Calculated properties

crystal	symmetry	case	theory	remark	²⁹Si principal hyperfine coupling constant (smallest in magnitude) [MHz]	intermediate-magnitude principal value of the ²⁹Si hyperfine tensor [MHz]	largest-magnitude principal value of the ²⁹Si hyperfine tensor [MHz]
4H-SiC	P63mc	S on C's site next to Ti on Si's site, 4H polytype, charge +1, spin 1/2, on the quasi-cubic site of C and the quasi-cubic site of Si, about Cs symmetry, nucleus: Si with 4 C at 1.83 to 1.91 Å, 3.23 Å from the atom with the most spin, mean of 2 alike	HSE06	not fully relaxed; the isotropic part lacks core polarization	-10.1	-10.8	-13.3
zinc blende Si₀.₅Ge₀.₅	-	hydrogen–gallium defect pair (Hᵢ–Ga(Si)), an ordered alloy, charge -1, spin 1/2, about Cs symmetry, nucleus: Si with 4 Ge at 2.38 to 2.40 Å, 8.23 Å from the atom with the most spin	HSE06	this charge is never the stable one; probably depends on the cell's size; the isotropic part lacks core polarization	-19.3	-19.8	-22.1
Si-I	-	antimony–gold defect pair (Sb(Si)–Au(Si)), charge +1, spin 1/2, about Cs symmetry, nucleus: Si with 3 Si at 2.31 to 2.40 Å and 1 Au at 2.41 Å, 4.02 Å from the atom with the most spin, mean of 2 alike	HSE06	the ground state is unsure; the isotropic part lacks core polarization	-3.15	-4.57	-23.8
HfO₄Si	No. 141	vacancy–fluorine defect pair (Va(O)–F(O)), charge -2, spin 1/2, about Cs symmetry, nucleus: Si with 4 O at 1.64 to 1.70 Å, 2.74 Å from the atom with the most spin	HSE06	the isotropic part lacks core polarization	6.09	6.66	8.62
β-N₄Si₃	-	titanium–silicon defect pair (Ti(Si)–Si(N)), charge +3, spin 1, on the N site with 3 Si at a mean 1.74 Å, about Cs symmetry, nucleus: Si with 4 N at 1.70 to 1.76 Å, 2.8 Å from the atom with the most spin	HSE06	the isotropic part lacks core polarization	-0.81	-0.84	-2.49
alpha-quartz O₂Si	No. 154	zirconium–gallium defect pair (Zr(Si)–Ga(Si)), charge 0, spin 1/2, about C1 symmetry, nucleus: Si with 4 O at 1.61 to 1.63 Å, 3.21 Å from the atom with the most spin	HSE06	HSE06, which gave the structure, may spread the hole too far; the isotropic part lacks core polarization	-0.37	0.85	0.88